Simulation summary

HSE predicts that As substituting for Te (AsTe) (6-fold site) in Ag1 O3 Te1 in P2_1/m, no. 11 (1 of 8 replaced) has a substitutional energy of 0.59 eV.